Simulation summary

monoclinic ZrO2, osmium substituting for zirconium, charge +1, spin 3/2, about C1 symmetry, nucleus: Zr with 7 O at 2.04 to 2.35 Å, 3.38 Å from the atom with the most spin by DFT-HSE06 (remark: hardly checked against measurements for such a metal; the isotropic part is numerically unsure by about 3 MHz; the isotropic part lacks core polarization) => A(⁹¹Zr) principal value (smallest in magnitude) -4.71 MHz, A(⁹¹Zr) principal value (middle in magnitude) -5.27 MHz, largest-magnitude principal value of the ⁹¹Zr hyperfine tensor -6.96 MHz